DFT results

Calculations on interstitial C impurity at a Σ17 asymmetric high-angle grain boundary in bcc Mo (61.9°, (1 -5 5)/(-7 -1 1)) (site ranked 61 of 64 from the most stable by a learned potential, 0.71 solute atoms per nm²) with GGA-PBEsol (remark: not checked against measurements) yield a segregation energy from its most stable site in bulk Mo (negative if bound) of -0.07 eV.